Simulation summary

formula & symmetry & method & remark & ΔEf [eV/atom] \\
\hline
Co2 Ir1 & C2/m & DFT (LDA) & doubtful: it includes the strain energy of another functional's geometry & 0.08 \\
Fe6 Mo1 Si4 W1 & I4/mmm & DFT (r2SCAN) & - & -0.11 \\
InGaAl2S4Se2 & Cm & DFT (LDA) & doubtful: it includes the strain energy of another functional's geometry & -0.82 \\
Ga4Al3InAs6Sb2 & Cm & DFT (r2SCAN) & - & -0.40 \\
BaSr4Zn & P4/mmm & hybrid DFT (HSE06) & doubtful: it includes the strain energy of another functional's geometry & -0.02 \\
Ba2 Ca1 O9 Sc1 Ti2 & P-3m1 & SevenNet-0 (machine-learned potential) & - & -3.04 \\
O1 Zr1 & C2/m & MACE-MPA-0 (machine-learned potential) & - & -2.55 \\
Al1 Pd5 Zn4 & P4/mmm & DFT-PBEsol & - & -0.64 \\
As1 Mo1 P1 & C2/m & hybrid DFT (HSE06) & doubtful: it includes the strain energy of another functional's geometry & -0.45 \\
Ba2 F5 & Ibam & hybrid DFT (HSE06) & - & -3.27 \\
K3Na3AsP2H3 & R3 & PET-MAD-S 1.6 (machine-learned potential) & - & -0.42 \\
CsRbPb2Bi2 & Imm2 & hybrid DFT (HSE06) & - & -0.31 \\